Simulation summary

When a sheet of AgInP2Se6 (space group P-31c) (4 layers) is calculated with HSE06+D3, the cleaving energy is 0.23 J m-2. We ran PBEsol+SOC on NpI3 (space group P63/m) (remark: not the ground state) and found that its magnetization M is 0.93 μ_B/atom.